Relaxed structures from a DFT study of these cases:
- the reaction Al(dmae)* + F* + Hdmae(g) → Al(dmae)2* + HF(g) (dmae = 2-dimethylaminoethoxide) at a top Al atom (originally bonded to 5 F) on α-AlF3(01-12) at its fivefold site
- the reaction Al(dmae)2* + F* → Al vacancy + AlF(dmae)2(g) (dmae = 2-dimethylaminoethoxide) at a top Al atom (originally bonded to 5 F) on α-AlF3(01-12) at its fivefold site
- the reaction Al* + 3 F* → Al vacancy + AlF3(g) at a top Al atom (originally bonded to 5 F) on α-AlF3(01-12) at its fivefold site
- the reaction Al* + 3 F* + 2 Hdmae(g) → Al vacancy + AlF(dmae)2(g) + 2 HF(g) (dmae = 2-dimethylaminoethoxide) at a top Al atom (originally bonded to 5 F) on α-AlF3(01-12) at its fivefold site
- the vacancy left by removing a top Al atom (originally bonded to 5 F) and 3 F on α-AlF3(01-12) at its fivefold site
- the etch reaction AlF3(s) + 2 Hdmae(g) → AlF(dmae)2(g) + 2 HF(g) (dmae = 2-dimethylaminoethoxide) of bulk AlF3 (R-3c)
- a top Al atom (originally bonded to 5 F) carrying 1 dmae (the surface has 1 F fewer; dmae = 2-dimethylaminoethoxide) on α-AlF3(01-12) at its fivefold site
- a top Al atom (originally bonded to 5 F) carrying 2 dmae (the surface has 2 F fewer; dmae = 2-dimethylaminoethoxide) on α-AlF3(01-12) at its fivefold site

They can include metastable forms and reference structures, such as a clean host or a free molecule. Learned potentials proposed many of the starting structures, and made any amorphous part.

A slab (Al48C8F142H20N2O2), relaxed in r2SCAN+rVV10 with the first 56 atoms held:
222
Lattice="13.872 0 0 0.5614 13.8607 0 0 0 30" pbc="T T F"
F 6.68 0.451 6
F 13.616 0.451 6.001
F 3.353 3.916 6
F 10.285 3.914 6.001
F 6.958 7.379 6.001
F 13.898 7.383 6
F 3.633 10.847 6
F 10.57 10.849 6
F 1.965 0.369 7.363
F 8.901 0.369 7.363
F 3.991 1.794 7.396
F 10.927 1.794 7.397
F 5.574 3.834 7.363
F 12.509 3.834 7.362
F 0.663 5.26 7.395
F 7.6 5.259 7.396
F 2.246 7.3 7.363
F 9.181 7.299 7.362
F 4.272 8.725 7.396
F 11.207 8.725 7.395
F 5.854 10.765 7.363
F 12.791 10.765 7.363
F 0.944 12.19 7.396
F 7.88 12.19 7.396
Al 0.153 0.141 7.579
Al 7.089 0.141 7.579
Al 3.762 3.606 7.579
Al 10.697 3.606 7.58
Al 0.434 7.072 7.579
Al 7.37 7.071 7.579
Al 4.042 10.536 7.579
Al 10.978 10.537 7.579
Al 3.605 0.18 7.966
Al 10.541 0.18 7.967
Al 0.277 3.646 7.966
Al 7.214 3.645 7.967
Al 3.886 7.111 7.966
Al 10.822 7.111 7.965
Al 0.559 10.576 7.966
Al 7.494 10.576 7.966
F 6.93 1.913 8.076
F 13.866 1.913 8.076
F 2.002 3.298 8.083
F 8.938 3.297 8.086
F 3.603 5.378 8.076
F 10.539 5.378 8.075
F 5.611 6.763 8.085
F 12.546 6.763 8.082
F 7.211 8.843 8.075
F 14.147 8.843 8.077
F 2.283 10.227 8.084
F 9.219 10.228 8.083
F 3.883 12.308 8.076
F 10.819 12.308 8.077
F 5.891 13.693 8.084
F 12.827 13.693 8.084
F 4.132 3.342 9.416
F 11.067 3.347 9.441
F 0.813 6.8 9.417
F 4.416 10.268 9.423
F 11.375 10.269 9.406
F 1.097 13.726 9.41
F 7.722 6.832 9.47
F 8.011 13.758 9.468
F 3.316 0.612 9.616
F 10.238 0.608 9.614
F 6.898 4.059 9.611
F 13.812 4.079 9.609
F 3.594 7.544 9.617
F 10.513 7.51 9.613
F 7.172 10.971 9.617
F 14.116 11.008 9.613
F 2.106 4.068 10.844
F 9.349 10.986 10.839
F 12.4 0.61 10.865
F 0.663 2.022 10.86
F 7.604 2.009 10.941
F 9.067 4.079 10.898
F 4.266 5.487 10.878
F 11.219 5.457 10.917
F 12.672 7.516 10.887
F 0.942 8.949 10.867
F 7.888 8.934 10.947
F 2.406 10.997 10.881
F 4.555 12.415 10.875
F 11.534 12.422 10.882
F 5.472 0.609 10.972
F 5.746 7.553 10.974
Al 0.276 0.278 11.111
Al 3.862 3.747 11.128
Al 0.555 7.206 11.123
Al 4.166 10.676 11.137
Al 11.095 10.675 11.107
Al 7.23 0.265 11.246
Al 10.802 3.737 11.177
Al 7.495 7.204 11.249
Al 10.69 0.291 11.35
Al 0.399 3.748 11.332
Al 7.335 3.747 11.331
Al 10.954 7.193 11.339
Al 0.695 10.677 11.342
Al 3.75 0.287 11.351
Al 4.027 7.217 11.352
Al 7.635 10.667 11.351
F 10.413 2.047 11.611
F 3.467 2.053 11.606
F 5.572 3.424 11.596
F 12.527 3.411 11.622
F 7.072 5.499 11.61
F 14.037 5.511 11.618
F 2.267 6.889 11.597
F 9.228 6.853 11.618
F 3.755 8.98 11.619
F 10.706 8.962 11.565
F 5.873 10.349 11.621
F 12.815 10.351 11.609
F 7.383 12.411 11.609
F 14.317 12.442 11.617
F 2.544 13.817 11.585
F 9.536 13.776 11.616
F 13.84 0.754 12.843
F 10.784 11.182 12.815
F 3.472 4.214 12.853
F 14.137 7.686 12.859
F 3.851 11.147 12.872
F 7.053 0.609 12.999
F 7.76 3.528 13.021
F 10.511 4.114 12.997
F 7.314 7.581 13.023
F 4.071 0.017 13.065
F 11.118 0.182 13.106
F 0.774 3.473 13.063
F 11.337 6.806 13.059
F 4.38 6.92 13.07
F 1.082 10.395 13.072
F 8.039 10.408 13.062
F 11.556 9.048 13.959
F 5.641 4.2 14.2
F 2.118 0.675 14.383
F 12.611 4.155 14.382
F 0.97 5.604 14.439
F 2.42 7.585 14.393
F 4.562 9.091 14.398
Al 11.23 10.717 14.413
F 1.253 12.527 14.409
F 8.231 12.486 14.413
Al 0.411 0.41 14.463
F 4.237 2.181 14.459
Al 3.928 3.905 14.489
F 7.857 5.582 14.486
Al 0.698 7.348 14.49
F 9.418 7.645 14.511
Al 4.28 10.828 14.512
F 12.969 10.968 14.488
F 6.012 11.084 14.476
F 9.172 0.668 14.577
Al 10.845 3.978 14.707
Al 7.345 0.365 14.831
Al 7.348 3.852 14.784
Al 7.672 7.319 14.827
Al 11.188 7.409 14.795
Al 3.878 0.401 14.905
F 7.044 2.122 14.889
Al 0.498 3.866 14.874
Al 4.176 7.337 14.878
Al 0.874 10.77 14.908
Al 7.808 10.811 14.881
F 5.591 0.024 15.003
F 12.661 0.034 15.031
Al 10.862 0.34 14.968
F 12.951 6.992 15.022
F 11.112 12.399 14.987
F 0.211 2.043 15.111
F 2.298 3.569 15.1
F 9.14 3.631 15.145
F 5.919 7.016 15.052
F 7.41 9.055 15.077
F 9.648 10.395 15.064
F 2.652 10.454 15.095
F 4.06 12.456 15.124
F 3.815 5.53 15.157
F 0.558 8.972 15.156
O 11.16 2.216 15.295
O 10.754 5.668 15.509
F 11.296 8.393 16.203
F 6.834 4.092 16.382
F 7.614 0.276 16.499
F 3.51 0.788 16.489
F 14.02 4.216 16.48
F 3.873 7.759 16.474
F 7.616 11.131 16.517
F 0.603 11.209 16.505
C 11.233 2.473 16.727
H 10.797 3.451 16.95
C 10.39 5.881 16.918
N 8.054 7.076 16.897
N 10.88 0.114 17.05
H 12.281 2.514 17.029
H 8.405 5.007 16.973
H 9.518 8.627 17.004
H 9.355 1.534 17.224
H 10.888 6.791 17.24
H 9.552 12.984 17.163
H 6.31 5.916 17.287
C 8.921 5.908 17.283
H 13.164 12.754 17.288
H 12.932 0.63 17.389
H 6.082 7.676 17.412
H 7.878 9.115 17.444
H 10.99 11.95 17.43
C 10.415 1.451 17.477
H 10.836 5.083 17.512
C 8.612 8.318 17.508
C 6.757 6.849 17.613
C 10.539 12.924 17.608
C 12.783 13.708 17.644
H 8.93 5.895 18.383
H 10.537 1.577 18.559
H 8.833 8.119 18.562
H 6.958 6.804 18.687
H 10.459 13.075 18.689
H 12.679 13.674 18.731

A slab (Al48C8F142H20N2O2), relaxed in r2SCAN+rVV10 with the first 56 atoms held:
222
Lattice="13.872 0 0 0.5614 13.8607 0 0 0 30" pbc="T T F"
F 6.68 0.451 6
F 13.616 0.451 6.001
F 3.353 3.916 6
F 10.285 3.914 6.001
F 6.958 7.379 6.001
F 13.898 7.383 6
F 3.633 10.847 6
F 10.57 10.849 6
F 1.965 0.369 7.363
F 8.901 0.369 7.363
F 3.991 1.794 7.396
F 10.927 1.794 7.397
F 5.574 3.834 7.363
F 12.509 3.834 7.362
F 0.663 5.26 7.395
F 7.6 5.259 7.396
F 2.246 7.3 7.363
F 9.181 7.299 7.362
F 4.272 8.725 7.396
F 11.207 8.725 7.395
F 5.854 10.765 7.363
F 12.791 10.765 7.363
F 0.944 12.19 7.396
F 7.88 12.19 7.396
Al 0.153 0.141 7.579
Al 7.089 0.141 7.579
Al 3.762 3.606 7.579
Al 10.697 3.606 7.58
Al 0.434 7.072 7.579
Al 7.37 7.071 7.579
Al 4.042 10.536 7.579
Al 10.978 10.537 7.579
Al 3.605 0.18 7.966
Al 10.541 0.18 7.967
Al 0.277 3.646 7.966
Al 7.214 3.645 7.967
Al 3.886 7.111 7.966
Al 10.822 7.111 7.965
Al 0.559 10.576 7.966
Al 7.494 10.576 7.966
F 6.93 1.913 8.076
F 13.866 1.913 8.076
F 2.002 3.298 8.083
F 8.938 3.297 8.086
F 3.603 5.378 8.076
F 10.539 5.378 8.075
F 5.611 6.763 8.085
F 12.546 6.763 8.082
F 7.211 8.843 8.075
F 14.147 8.843 8.077
F 2.283 10.227 8.084
F 9.219 10.228 8.083
F 3.883 12.308 8.076
F 10.819 12.308 8.077
F 5.891 13.693 8.084
F 12.827 13.693 8.084
F 4.152 3.334 9.405
F 0.815 6.801 9.414
F 7.749 6.814 9.421
F 4.422 10.269 9.422
F 11.357 10.257 9.417
F 1.107 13.717 9.401
F 11.052 3.372 9.485
F 7.998 13.765 9.474
F 3.321 0.62 9.613
F 10.226 0.6 9.609
F 6.924 4.053 9.623
F 13.816 4.08 9.608
F 10.508 7.5 9.623
F 3.56 7.554 9.607
F 7.179 10.992 9.618
F 14.113 11.001 9.614
F 12.397 0.579 10.846
F 0.677 2.018 10.832
F 2.121 4.066 10.808
F 4.273 5.497 10.85
F 9.074 4.074 10.942
F 5.73 7.549 10.86
F 12.669 7.515 10.872
F 0.941 8.942 10.877
F 7.882 8.955 10.896
F 2.409 10.99 10.873
F 9.344 10.993 10.882
F 4.56 12.417 10.872
F 11.513 12.39 10.855
F 5.474 0.618 10.985
F 7.604 2.013 10.98
F 11.204 5.465 11.009
Al 0.276 0.28 11.096
Al 3.871 3.753 11.103
Al 0.548 7.199 11.121
Al 7.481 7.215 11.133
Al 4.165 10.678 11.132
Al 11.096 10.668 11.129
Al 3.749 0.292 11.34
Al 7.228 0.273 11.255
Al 10.683 0.26 11.33
Al 0.414 3.742 11.332
Al 10.81 3.722 11.28
Al 4.022 7.22 11.331
Al 0.694 10.675 11.34
Al 7.356 3.756 11.367
Al 10.949 7.204 11.361
Al 7.63 10.683 11.359
F 10.429 2 11.63
F 3.48 2.058 11.606
F 5.582 3.442 11.597
F 12.555 3.395 11.635
F 7.077 5.527 11.597
F 14.052 5.507 11.614
F 2.27 6.892 11.604
F 9.19 6.904 11.626
F 3.769 8.98 11.617
F 10.708 8.975 11.596
F 5.873 10.348 11.622
F 12.816 10.346 11.614
F 7.364 12.422 11.632
F 14.329 12.44 11.611
F 2.552 13.818 11.578
F 9.515 13.758 11.595
F 13.85 0.781 12.807
F 3.486 4.25 12.81
F 7.15 7.687 12.868
F 14.113 7.652 12.866
F 3.846 11.146 12.872
F 10.785 11.121 12.874
F 7.065 0.612 13.034
F 0.874 3.5 13.041
F 11.619 13.791 13.041
F 4.091 0.001 13.055
F 7.79 3.556 13.067
F 10.519 4.069 13.06
F 4.419 6.945 13.055
F 11.336 7.009 13.078
F 1.089 10.38 13.061
F 8.014 10.439 13.097
F 5.679 4.232 14.165
F 2.125 0.698 14.335
F 11.258 2.062 14.325
F 12.772 4.224 14.295
F 2.393 7.579 14.347
F 1.333 12.525 14.331
Al 0.414 0.398 14.42
F 4.26 2.186 14.391
Al 3.984 3.917 14.419
F 7.91 5.659 14.419
F 9.309 7.657 14.442
F 4.55 9.088 14.434
F 12.955 11.024 14.404
F 5.989 11.072 14.447
Al 0.651 7.383 14.508
Al 7.572 7.371 14.509
F 11.472 9.089 14.473
Al 4.254 10.833 14.517
Al 11.193 10.815 14.521
F 9.128 0.668 14.637
F 8.166 12.541 14.618
F 0.951 5.639 14.676
Al 3.862 0.421 14.848
Al 10.919 0.386 14.852
Al 7.348 0.46 14.86
F 6.899 2.186 14.923
Al 0.509 3.841 14.885
Al 10.919 3.779 14.86
Al 7.442 3.916 14.853
Al 4.154 7.334 14.875
Al 11.056 7.319 14.897
Al 0.849 10.817 14.877
Al 7.758 10.806 14.936
F 13.27 13.818 14.933
F 5.591 0.066 15.032
F 2.336 3.55 15.03
F 0.228 2.049 15.068
F 3.82 5.528 15.109
F 10.701 5.578 15.056
F 5.942 7.036 15.102
F 12.888 7.072 15.063
F 7.413 9.008 15.116
F 2.64 10.468 15.099
F 9.565 10.494 15.137
F 11.093 12.445 15.136
F 4.077 12.478 15.133
F 0.549 9.009 15.154
O 9.115 3.378 15.443
F 6.8 4.45 16.336
F 3.478 0.872 16.429
O 11.719 3.495 16.389
F 11.053 0.672 16.508
F 3.786 7.686 16.47
F 10.851 7.681 16.522
F 0.573 11.283 16.454
F 7.403 11.063 16.56
C 9.083 2.83 16.817
H 13.215 5.852 16.813
N 7.559 0.616 16.916
H 9.992 2.258 16.948
H 1.901 5.755 16.925
N 0.52 4.112 16.965
H 6.969 2.607 17.248
H 2.632 4.166 17.21
H 10.098 13.732 17.18
H 5.484 0.988 17.27
C 7.884 2.034 17.342
H 8.792 12.509 17.265
H 1.366 2.224 17.405
H 13.45 2.266 17.42
C 1.771 4.794 17.417
H 6.549 13.147 17.405
H 9.117 3.69 17.491
C 11.915 4.276 17.507
C 13.263 4.981 17.462
C 9.094 13.522 17.517
C 6.268 0.318 17.606
H 11.161 5.069 17.635
C 0.485 2.803 17.683
H 8.104 1.967 18.415
H 11.865 3.648 18.41
H 1.715 4.959 18.494
H 13.521 5.33 18.467
H 9.06 13.633 18.606
H 6.413 0.445 18.682
H 0.509 2.988 18.761

A slab (Al48C8F142H20N2O2), relaxed in r2SCAN+rVV10 with the first 56 atoms held:
222
Lattice="13.872 0 0 0.5614 13.8607 0 0 0 30" pbc="T T F"
F 6.68 0.451 6
F 13.616 0.451 6.001
F 3.353 3.916 6
F 10.285 3.914 6.001
F 6.958 7.379 6.001
F 13.898 7.383 6
F 3.633 10.847 6
F 10.57 10.849 6
F 1.965 0.369 7.363
F 8.901 0.369 7.363
F 3.991 1.794 7.396
F 10.927 1.794 7.397
F 5.574 3.834 7.363
F 12.509 3.834 7.362
F 0.663 5.26 7.395
F 7.6 5.259 7.396
F 2.246 7.3 7.363
F 9.181 7.299 7.362
F 4.272 8.725 7.396
F 11.207 8.725 7.395
F 5.854 10.765 7.363
F 12.791 10.765 7.363
F 0.944 12.19 7.396
F 7.88 12.19 7.396
Al 0.153 0.141 7.579
Al 7.089 0.141 7.579
Al 3.762 3.606 7.579
Al 10.697 3.606 7.58
Al 0.434 7.072 7.579
Al 7.37 7.071 7.579
Al 4.042 10.536 7.579
Al 10.978 10.537 7.579
Al 3.605 0.18 7.966
Al 10.541 0.18 7.967
Al 0.277 3.646 7.966
Al 7.214 3.645 7.967
Al 3.886 7.111 7.966
Al 10.822 7.111 7.965
Al 0.559 10.576 7.966
Al 7.494 10.576 7.966
F 6.93 1.913 8.076
F 13.866 1.913 8.076
F 2.002 3.298 8.083
F 8.938 3.297 8.086
F 3.603 5.378 8.076
F 10.539 5.378 8.075
F 5.611 6.763 8.085
F 12.546 6.763 8.082
F 7.211 8.843 8.075
F 14.147 8.843 8.077
F 2.283 10.227 8.084
F 9.219 10.228 8.083
F 3.883 12.308 8.076
F 10.819 12.308 8.077
F 5.891 13.693 8.084
F 12.827 13.693 8.084
F 4.147 3.333 9.406
F 11.059 3.354 9.44
F 0.826 6.807 9.401
F 4.419 10.274 9.429
F 11.368 10.273 9.414
F 8.027 13.724 9.411
F 7.718 6.829 9.482
F 1.058 13.763 9.476
F 3.292 0.598 9.615
F 10.256 0.596 9.622
F 6.902 4.082 9.609
F 13.797 4.067 9.597
F 3.61 7.545 9.62
F 10.509 7.511 9.614
F 7.175 10.971 9.619
F 14.12 11.005 9.615
F 2.12 4.069 10.794
F 9.346 10.983 10.848
F 5.445 0.594 10.881
F 0.656 2.009 10.944
F 7.594 2.009 10.851
F 9.06 4.081 10.914
F 4.277 5.484 10.874
F 11.218 5.457 10.926
F 12.672 7.529 10.857
F 0.962 8.964 10.856
F 2.413 11.002 10.892
F 4.569 12.414 10.904
F 11.506 12.424 10.91
F 12.399 0.622 10.995
F 5.756 7.539 10.998
F 7.888 8.931 10.969
Al 7.203 0.269 11.117
Al 3.864 3.745 11.11
Al 0.558 7.222 11.101
Al 4.164 10.674 11.144
Al 11.1 10.667 11.122
Al 10.805 3.736 11.183
Al 0.272 0.274 11.256
Al 7.338 3.737 11.329
Al 0.401 3.757 11.293
Al 7.506 7.191 11.264
Al 10.965 7.194 11.344
Al 3.732 0.285 11.356
Al 10.673 0.295 11.373
Al 4.031 7.212 11.358
Al 0.697 10.685 11.356
Al 7.636 10.666 11.351
F 3.475 2.05 11.6
F 10.381 2.052 11.589
F 5.579 3.406 11.579
F 12.528 3.418 11.613
F 7.086 5.479 11.649
F 14.029 5.527 11.56
F 9.237 6.846 11.619
F 2.271 6.891 11.59
F 3.767 8.977 11.627
F 10.711 8.956 11.585
F 12.816 10.338 11.61
F 5.878 10.354 11.626
F 7.381 12.431 11.593
F 14.298 12.426 11.631
F 2.563 13.792 11.616
F 9.479 13.806 11.599
F 6.884 0.711 12.845
F 3.512 4.199 12.84
F 14.138 7.727 12.812
F 10.775 11.141 12.83
F 3.858 11.141 12.885
F 7.733 3.408 13.033
F 0.858 3.541 12.968
F 10.495 4.075 12.997
F 7.344 7.562 13.041
F 4.063 0.06 13.107
F 11.015 0.198 13.117
F 0.086 0.602 13.053
F 11.354 6.827 13.061
F 4.376 6.915 13.078
F 8.039 10.446 13.071
F 1.082 10.468 13.098
F 11.545 9.055 14.099
F 5.676 4.113 14.204
F 12.627 4.275 14.249
F 1.064 5.657 14.181
F 9.026 0.758 14.355
Al 0.719 7.359 14.43
F 4.584 9.079 14.419
F 6.02 11.072 14.447
F 8.237 12.534 14.436
Al 7.307 0.387 14.484
F 4.239 2.158 14.544
Al 3.949 3.895 14.482
F 7.88 5.527 14.488
F 2.449 7.611 14.45
F 9.443 7.605 14.53
Al 4.278 10.807 14.521
Al 11.212 10.754 14.455
F 12.945 11.021 14.527
F 2.107 0.678 14.698
Al 10.902 3.929 14.7
Al 0.517 3.999 14.704
F 1.199 12.541 14.743
Al 7.393 3.802 14.805
Al 7.707 7.282 14.843
Al 11.218 7.345 14.833
Al 0.32 0.478 14.879
F 0.127 2.267 14.884
Al 4.205 7.325 14.895
Al 7.802 10.782 14.889
F 5.686 0.006 15.03
Al 3.887 0.377 14.961
Al 10.708 0.402 14.989
F 12.997 6.929 14.978
F 5.952 6.986 15.042
Al 0.843 10.765 14.963
F 10.992 12.415 14.971
F 7.08 2.016 15.06
F 9.174 3.534 15.126
F 2.305 3.607 15.051
F 0.523 8.962 15.054
F 7.423 9.032 15.092
F 9.611 10.386 15.081
F 2.655 10.456 15.113
F 13.03 13.857 15.052
F 3.867 5.513 15.158
F 4.112 12.439 15.152
O 11.34 2.236 15.312
O 10.759 5.589 15.494
F 0.238 4.56 16.279
F 11.324 8.172 16.315
F 6.83 4.042 16.383
F 3.948 7.73 16.502
F 7.557 11.187 16.496
F 10.093 0.349 16.571
F 3.827 0.68 16.611
F 0.546 10.853 16.611
C 11.901 2.36 16.678
H 12.519 3.261 16.697
N 0.197 0.818 16.941
C 10.391 5.672 16.912
N 8.093 7.035 16.9
H 8.356 4.965 16.986
H 9.588 8.553 17.036
H 0.837 2.845 17.134
H 2.143 1.627 17.154
H 12.059 0.302 17.338
C 12.667 1.2 17.339
H 11.043 2.488 17.343
C 8.924 5.836 17.281
H 6.322 5.907 17.28
H 10.674 4.728 17.384
H 11.008 6.45 17.352
H 6.131 7.669 17.415
H 14.29 12.631 17.397
C 1.129 1.858 17.465
C 8.666 8.266 17.522
H 7.944 9.075 17.453
H 2.108 13.157 17.484
C 6.789 6.827 17.612
C 1.076 13.438 17.694
H 12.733 1.523 18.387
H 8.946 5.825 18.38
H 1.086 1.832 18.558
H 8.866 8.06 18.578
H 6.986 6.771 18.686
H 0.975 13.625 18.767

A slab (Al48C8F142H20N2O2), relaxed in r2SCAN+rVV10 with the first 56 atoms held:
222
Lattice="13.872 0 0 0.5614 13.8607 0 0 0 30" pbc="T T F"
F 6.68 0.451 6
F 13.616 0.451 6.001
F 3.353 3.916 6
F 10.285 3.914 6.001
F 6.958 7.379 6.001
F 13.898 7.383 6
F 3.633 10.847 6
F 10.57 10.849 6
F 1.965 0.369 7.363
F 8.901 0.369 7.363
F 3.991 1.794 7.396
F 10.927 1.794 7.397
F 5.574 3.834 7.363
F 12.509 3.834 7.362
F 0.663 5.26 7.395
F 7.6 5.259 7.396
F 2.246 7.3 7.363
F 9.181 7.299 7.362
F 4.272 8.725 7.396
F 11.207 8.725 7.395
F 5.854 10.765 7.363
F 12.791 10.765 7.363
F 0.944 12.19 7.396
F 7.88 12.19 7.396
Al 0.153 0.141 7.579
Al 7.089 0.141 7.579
Al 3.762 3.606 7.579
Al 10.697 3.606 7.58
Al 0.434 7.072 7.579
Al 7.37 7.071 7.579
Al 4.042 10.536 7.579
Al 10.978 10.537 7.579
Al 3.605 0.18 7.966
Al 10.541 0.18 7.967
Al 0.277 3.646 7.966
Al 7.214 3.645 7.967
Al 3.886 7.111 7.966
Al 10.822 7.111 7.965
Al 0.559 10.576 7.966
Al 7.494 10.576 7.966
F 6.93 1.913 8.076
F 13.866 1.913 8.076
F 2.002 3.298 8.083
F 8.938 3.297 8.086
F 3.603 5.378 8.076
F 10.539 5.378 8.075
F 5.611 6.763 8.085
F 12.546 6.763 8.082
F 7.211 8.843 8.075
F 14.147 8.843 8.077
F 2.283 10.227 8.084
F 9.219 10.228 8.083
F 3.883 12.308 8.076
F 10.819 12.308 8.077
F 5.891 13.693 8.084
F 12.827 13.693 8.084
F 4.169 3.334 9.406
F 0.809 6.814 9.426
F 7.749 6.819 9.422
F 4.423 10.273 9.426
F 11.355 10.26 9.42
F 1.107 13.688 9.394
F 11.043 3.366 9.455
F 7.998 13.769 9.48
F 3.33 0.611 9.619
F 10.22 0.603 9.606
F 6.917 4.058 9.621
F 13.825 4.083 9.601
F 10.513 7.509 9.624
F 3.559 7.553 9.609
F 7.179 11 9.619
F 14.113 10.979 9.621
F 12.398 0.572 10.842
F 0.683 1.988 10.753
F 2.142 4.072 10.763
F 9.069 4.075 10.921
F 4.284 5.503 10.858
F 12.669 7.518 10.903
F 5.726 7.556 10.862
F 0.925 8.925 10.94
F 7.882 8.966 10.896
F 2.406 10.98 10.88
F 9.342 11.001 10.884
F 4.561 12.418 10.892
F 11.509 12.395 10.857
F 5.479 0.618 11.005
F 7.603 2.021 10.983
F 11.198 5.474 10.993
Al 0.284 0.279 11.083
Al 3.867 3.757 11.107
Al 0.544 7.17 11.149
Al 7.477 7.226 11.131
Al 4.163 10.68 11.137
Al 11.093 10.674 11.13
Al 10.816 3.722 11.227
Al 7.233 0.282 11.258
Al 10.686 0.267 11.32
Al 0.436 3.706 11.331
Al 4.016 7.219 11.336
Al 3.75 0.298 11.355
Al 7.35 3.767 11.36
Al 10.948 7.21 11.365
Al 0.69 10.669 11.35
Al 7.628 10.693 11.36
F 10.421 2.005 11.618
F 3.488 2.06 11.611
F 12.543 3.364 11.559
F 5.585 3.453 11.61
F 7.08 5.539 11.597
F 14.053 5.482 11.602
F 2.27 6.889 11.616
F 9.186 6.915 11.63
F 3.771 8.982 11.621
F 10.702 8.984 11.603
F 5.874 10.355 11.629
F 12.808 10.357 11.627
F 7.369 12.432 11.646
F 14.332 12.437 11.612
F 2.556 13.814 11.589
F 9.519 13.764 11.601
F 13.865 0.79 12.797
F 3.501 4.259 12.817
F 0.935 3.383 12.941
F 14.097 7.556 12.932
F 7.129 7.713 12.864
F 3.839 11.145 12.881
F 10.775 11.14 12.88
F 7.086 0.641 13.045
F 10.496 4.087 12.999
F 11.63 13.811 13.036
F 4.091 0.014 13.081
F 7.772 3.576 13.071
F 4.394 6.958 13.073
F 11.333 7.032 13.091
F 1.086 10.38 13.076
F 8.019 10.452 13.104
F 12.794 4.212 13.985
F 11.325 2.093 14.326
F 5.636 4.195 14.304
F 1.341 12.533 14.322
Al 0.429 0.415 14.407
F 2.132 0.7 14.411
F 4.211 2.187 14.437
F 7.899 5.683 14.382
F 2.337 7.489 14.408
F 9.287 7.674 14.405
F 4.51 9.085 14.45
F 12.947 11.033 14.398
F 5.987 11.063 14.441
Al 3.885 3.914 14.454
Al 7.549 7.394 14.501
F 11.448 9.114 14.504
Al 4.248 10.836 14.524
Al 11.187 10.844 14.523
F 9.175 0.699 14.623
Al 0.593 7.353 14.596
F 8.183 12.567 14.618
Al 11.039 3.846 14.712
Al 10.955 0.402 14.831
Al 3.882 0.427 14.883
Al 7.391 0.487 14.855
Al 7.486 3.948 14.853
Al 4.127 7.323 14.892
Al 11.016 7.356 14.906
Al 0.844 10.828 14.875
Al 7.754 10.827 14.935
F 13.283 13.805 14.905
F 6.985 2.218 14.966
F 0.776 5.621 15.013
F 10.732 5.591 15.032
F 5.63 0.112 15.057
F 0.196 2.036 15.13
F 2.24 3.597 15.068
F 3.791 5.537 15.136
F 5.929 7.046 15.103
F 7.413 9.025 15.132
F 2.632 10.491 15.124
Al 0.198 3.851 15.226
F 12.818 7.127 15.169
F 0.543 9.014 15.171
F 9.562 10.531 15.152
F 4.107 12.479 15.15
F 11.107 12.475 15.151
O 9.255 3.435 15.388
O 12.288 3.791 16.12
F 6.987 4.493 16.383
F 11.126 0.743 16.486
F 3.54 0.836 16.488
F 3.787 7.698 16.491
F 10.714 7.677 16.528
F 0.55 11.301 16.451
F 7.396 11.109 16.556
C 9.272 2.901 16.754
N 7.692 0.67 16.91
H 10.196 2.35 16.875
H 2.086 5.609 17.125
H 8.816 12.526 17.245
H 10.186 13.677 17.163
H 5.638 1.148 17.259
C 8.103 2.073 17.329
H 7.202 2.674 17.299
N 0.734 3.965 17.256
H 2.843 4.018 17.323
H 1.625 2.056 17.398
H 9.273 3.763 17.429
H 6.623 13.293 17.446
C 12.171 4.142 17.482
H 13.574 5.767 17.522
C 9.174 13.519 17.502
C 6.392 0.454 17.616
H 13.732 2.06 17.62
C 2.005 4.643 17.616
H 11.383 4.887 17.629
C 0.783 2.594 17.834
C 13.501 4.739 17.887
H 11.929 3.257 18.082
H 8.386 1.981 18.386
H 9.152 13.625 18.591
H 6.546 0.607 18.688
H 2.041 4.787 18.699
H 0.922 2.661 18.917
H 13.628 4.751 18.974
